Computed values

vdW-DF-cx run on tetragonal W2Al5(100) (P4/mbm), 4.6 Å slab (remark: doubtful: it includes the strain energy of another functional's geometry) finished: surface energy = 2.37 J/m²
HSE06 run on BaAg2 (P6/mmm), (11-20) surface, 12.0 Å film (remark: doubtful: it includes the strain energy of another functional's geometry) finished: surface energy = 0.57 J/m²